DFT (r2SCAN) predicts that the point defect Va_Ir[0] in Ga9 Ir2 Y3 (space group C2/m, No. 12) (28-atom host supercell, chemical potentials taken from the elemental phases) has an E_f of 1.22 eV.